Calculated properties

AuCeSb₂ (#129) by r2SCAN -> density 9.42 g/cm³, energy above competing phases 21 meV/atom, cohesive energy 3.93 eV/atom, states at Fermi level 0.43 per eV per atom
Ag₂BiO₃ (#34) by r2SCAN -> density 8.60 g/cm³, energy above competing phases -3 meV/atom, cohesive energy 3.40 eV/atom
filled skutterudite Fe₄LaP₁₂ by r2SCAN -> density 5.13 g/cm³, energy above competing phases -3 meV/atom, cohesive energy 4.28 eV/atom, states at Fermi level 0.41 per eV per atom [measured: density = 5.08 g/cm³ (X-ray density, X-ray diffraction)]
EuPt3B (Fd-3m) by r2SCAN -> density 13.54 g/cm³, energy above competing phases 333 meV/atom, cohesive energy 5.58 eV/atom, states at Fermi level 0.91 per eV per atom
B₁₀Sn₂U₇ (#164) by PBE -> density 12.94 g/cm³, energy above competing phases 13 meV/atom, cohesive energy 6.41 eV/atom, states at Fermi level 1.03 per eV per atom
H₃KNi (#221) by r2SCAN -> density 3.43 g/cm³, energy above competing phases 145 meV/atom, cohesive energy 2.61 eV/atom
As₂Au₂BaEu₂ (#71) by PBE -> density 8.55 g/cm³, energy above competing phases 61 meV/atom, cohesive energy 3.52 eV/atom, states at Fermi level 0.72 per eV per atom
SiP2 (R3) by r2SCAN+rVV10 -> density 3.15 g/cm³, energy above competing phases 172 meV/atom, cohesive energy 3.97 eV/atom, states at Fermi level 0.18 per eV per atom
B₆TaVY (#183) by PBE -> density 7.48 g/cm³, energy above competing phases 17 meV/atom, cohesive energy 6.84 eV/atom, states at Fermi level 0.27 per eV per atom
As₂CrMn₂O₂Sr₂ (#139) by r2SCAN -> density 5.43 g/cm³, energy above competing phases -44 meV/atom, cohesive energy 4.46 eV/atom
KS₂Ti (#194) by r2SCAN -> density 2.99 g/cm³, cohesive energy 4.45 eV/atom, states at Fermi level 0.29 per eV per atom
Tb2Ir3Cu (R-3m) by r2SCAN -> density 15.28 g/cm³, energy above competing phases 17 meV/atom, states at Fermi level 0.70 per eV per atom
Cl₆CrCs₂ (#225) by r2SCAN+U+rVV10 -> density 3.44 g/cm³, energy above competing phases 55 meV/atom
Cu₂Lu (#191) by PBE -> density 9.54 g/cm³, energy above competing phases 25 meV/atom, cohesive energy 3.99 eV/atom, states at Fermi level 0.49 per eV per atom
CaMgN₄Si₂ (#7) by r2SCAN -> density 3.17 g/cm³, cohesive energy 5.40 eV/atom
H₆HfNa₂O₆ (#148) by r2SCAN+rVV10 -> density 3.84 g/cm³, energy above competing phases 11 meV/atom, cohesive energy 4.47 eV/atom
Cu₄EuRh (#187) by r2SCAN -> density 9.14 g/cm³, energy above competing phases 39 meV/atom, cohesive energy 4.05 eV/atom, states at Fermi level 0.87 per eV per atom
(NS2Cl4)2(SO4) (P1) by r2SCAN+D3 -> density 2.16 g/cm³
EuNi2Sb2 (I4/mmm) by PBE -> density 8.14 g/cm³, energy above competing phases 35 meV/atom, cohesive energy 3.92 eV/atom, states at Fermi level 0.65 per eV per atom
MnCrO₄ (manganese chromate) (#63) by PBE -> density 3.81 g/cm³, energy above competing phases 38 meV/atom, cohesive energy 5.17 eV/atom, states at Fermi level 0.06 per eV per atom
Zr2TaNbB4 (Pmm2) by r2SCAN -> density 8.39 g/cm³, cohesive energy 7.09 eV/atom, states at Fermi level 0.51 per eV per atom
PdTlPb (Cmce) by r2SCAN -> density 11.93 g/cm³, energy above competing phases -1 meV/atom, cohesive energy 3.20 eV/atom, states at Fermi level 0.38 per eV per atom
Ni₆Sb₇Sc₇ (#119) by PBE -> density 6.36 g/cm³, energy above competing phases 13 meV/atom, cohesive energy 4.71 eV/atom, states at Fermi level 0.09 per eV per atom
F₅Li₄Na (#12) by PBE -> density 2.56 g/cm³, energy above competing phases 36 meV/atom, cohesive energy 4.20 eV/atom
Co₄Li₃MgO₈ (#166) by r2SCAN+U -> density 5.03 g/cm³, energy above competing phases 23 meV/atom
AlNaTe₂ (#115) by r2SCAN -> density 3.71 g/cm³, energy above competing phases 57 meV/atom, cohesive energy 3.08 eV/atom
Br₄H₂Sr₃ (#11) by PBE -> density 4.06 g/cm³, energy above competing phases 33 meV/atom, cohesive energy 3.27 eV/atom
ClGe₂H₆I (#8) by rev-vdW-DF2 -> density 2.86 g/cm³
BeLiP (#129) by r2SCAN+rVV10 -> density 2.00 g/cm³, energy above competing phases -129 meV/atom, cohesive energy 3.69 eV/atom [measured: density = 1.98 g/cm³ (anti-PbFCl type)]
FeO₆RuSr₂ (#87) by r2SCAN -> density 5.91 g/cm³
F₆OSi₂ (#12) by r2SCAN+D4 -> density 2.42 g/cm³, energy above competing phases -4 meV/atom
CoF4 (Fdd2) by r2SCAN+U -> density 3.84 g/cm³, energy above competing phases 57 meV/atom